Computed values

gaseous Nb(NtBu)Cl3 (name: (tert-butylimido)trichloroniobium) was studied in ωB97X-D3(BJ), where its zero-point energy equals 3.581 eV.
Within ωB97X-D3(BJ), gaseous ZnEt2(OMe2)⁻ (doublet, in loosely held pieces, anion of: (dimethyl ether)diethylzinc) (remark: more diffuse functions might bind the anion more; the ion is at best metastable) is found to have a zero-point energy of 5.665 eV.
gaseous GaMe3(OMe2)⁻ (doublet, in loosely held pieces, anion of: (dimethyl ether)trimethylgallium) was studied in ωB97X-D3(BJ) (remark: the ion is at best metastable), where its zero-point energy equals 5.074 eV.
Within ωB97X-D3(BJ), gaseous Co(allyl)(CO)3⁺ (doublet, cation of: (allyl)tricarbonylcobalt) is found to have a zero-point energy of 2.621 eV.
gaseous ZnFI⁺ (doublet, cation of: fluoroiodozinc) was studied in ωB97X-D3(BJ), where its zero-point energy equals 0.069 eV.
gaseous AsHF⁻ (singlet, anion of: fluorohydridoarsenic) was studied in ωB97X-D3(BJ), where its zero-point energy equals 0.212 eV.
Within ωB97X-D3(BJ), gaseous RhH(CO)4⁻ (doublet, rearranged, anion of: tetracarbonylhydridorhodium) is found to have a zero-point energy of 1.107 eV.
Within ωB97X-D3(BJ), gaseous tBuNH2⁺ (doublet, cation of: tert-butylamine) is found to have a zero-point energy of 4.014 eV.
Within ωB97X-D3(BJ), gaseous SiClI2 (name: chlorodiiodosilyl radical) is found to have a zero-point energy of 0.105 eV.
Within ωB97X-D3(BJ), gaseous CHFI2 (name: fluorodiiodomethane) is found to have a zero-point energy of 0.540 eV, a lowest harmonic vibrational frequency of 120 cm⁻¹ and an ω_max (harmonic) of 3181 cm⁻¹.
Within ωB97X-D3(BJ), gaseous In(NCO)⁻ (doublet, anion of: (isocyanato)indium) is found to have a zero-point energy of 0.324 eV.
Within ωB97X-D3(BJ), gaseous GaMe3(PH3)⁺ (doublet, cation of: trimethyl(phosphine)gallium) is found to have a zero-point energy of 3.620 eV.
Within ωB97X-D3(BJ), gaseous GaH(OiPr) (name: hydrido(isopropoxo)gallium) is found to have a zero-point energy of 2.831 eV.
gaseous IrCl(NH2) (name: amidochloroiridium) was studied in ωB97X-D3(BJ) (remark: a ground state's spin is unsure), where its zero-point energy equals 0.721 eV, its lowest harmonic vibrational frequency equals 35 cm⁻¹ and its ω_max (harmonic) equals 3592 cm⁻¹.
gaseous V(OMe)4⁻ (triplet, anion of: tetramethoxovanadium) was studied in ωB97X-D3(BJ), where its zero-point energy equals 4.441 eV.
Within ωB97X-D3(BJ), gaseous RuHF3⁺ (doublet, cation of: trifluorohydridoruthenium) is found to have a zero-point energy of 0.405 eV, a lowest harmonic vibrational frequency of 51 cm⁻¹ and an ω_max (harmonic) of 2286 cm⁻¹.
gaseous Ni(C2H4)⁺ (doublet, cation of: (ethylene)nickel) was studied in ωB97X-D3(BJ), where its zero-point energy equals 1.459 eV, its lowest harmonic vibrational frequency equals 309 cm⁻¹ and its ω_max (harmonic) equals 3247 cm⁻¹.
gaseous tmeda⁺ (doublet, cation of: tetramethylethylenediamine) was studied in ωB97X-D3(BJ), where its zero-point energy equals 6.079 eV.
gaseous SnMe(OH)3⁻ (doublet, anion of: trihydroxo(methyl)tin) was studied in ωB97X-D3(BJ), where its zero-point energy equals 2.013 eV.
Within ωB97X-D3(BJ), gaseous GeMe(OH)⁻ (doublet, anion of: hydroxo(methyl)germanium) is found to have a zero-point energy of 1.307 eV, a lowest harmonic vibrational frequency of 122 cm⁻¹ and an ω_max (harmonic) of 3897 cm⁻¹.
Within ωB97X-D3(BJ), gaseous SeCl(NCO)⁻ (doublet, anion of: chloro(isocyanato)selenium) is found to have a zero-point energy of 0.351 eV, a lowest harmonic vibrational frequency of 39 cm⁻¹ and an ω_max (harmonic) of 2294 cm⁻¹.
gaseous Mo(NtBu)(NH2)2⁻ (doublet, anion of: diamido(tert-butylimido)molybdenum) was studied in ωB97X-D3(BJ), where its zero-point energy equals 4.723 eV.
Within ωB97X-D3(BJ), gaseous MoH2Cl2 (name: dichlorodihydridomolybdenum) is found to have a zero-point energy of 0.413 eV, a lowest harmonic vibrational frequency of 96 cm⁻¹ and an ω_max (harmonic) of 2033 cm⁻¹.
gaseous Si(NEtMe)(OMe)2 (name: (ethylmethylamido)dimethoxosilicon) was studied in ωB97X-D3(BJ), where its zero-point energy equals 5.375 eV.
Within ωB97X-D3(BJ), gaseous IrCl(CO)2⁻ (doublet, anion of: dicarbonylchloroiridium) is found to have a zero-point energy of 0.459 eV, a lowest harmonic vibrational frequency of 37 cm⁻¹ and an ω_max (harmonic) of 2014 cm⁻¹.
gaseous Ga(OEt)3 (name: triethoxogallium) was studied in ωB97X-D3(BJ), where its zero-point energy equals 5.784 eV.
Within ωB97X-D3(BJ), gaseous HfCpH (name: (cyclopentadienyl)hydridohafnium) (remark: a ground state's spin is unsure; a structure keeps a stray imaginary mode) is found to have a zero-point energy of 2.412 eV.
gaseous SiMe(NCO)⁺ (doublet, cation of: (isocyanato)(methyl)silicon) was studied in ωB97X-D3(BJ), where its zero-point energy equals 1.368 eV, its lowest harmonic vibrational frequency equals 76 cm⁻¹ and its ω_max (harmonic) equals 3194 cm⁻¹.
gaseous Zn(OEt) (name: ethoxozinc) was studied in ωB97X-D3(BJ), where its zero-point energy equals 1.891 eV.
gaseous In(allyl)Me⁻ (singlet, anion of: (allyl)(methyl)indium) was studied in ωB97X-D3(BJ) (remark: a structure keeps a stray imaginary mode), where its zero-point energy equals 2.758 eV.
gaseous GaH2(OEt)⁻ (doublet, anion of: ethoxodihydridogallium) was studied in ωB97X-D3(BJ), where its zero-point energy equals 2.209 eV.
gaseous MoCpH2⁻ (quintet, anion of: (cyclopentadienyl)dihydridomolybdenum) was studied in ωB97X-D3(BJ), where its zero-point energy equals 2.508 eV.